yttrium scandium aluminum nitride YSc6AlN8 (space group Fm-3m) by PBEsol (remark: doubtful: it includes the strain energy of another functional's geometry) → formation energy referenced to the Pm-3m phases of Sc3AlN4 and YSc3N4 -24.27 meV per atom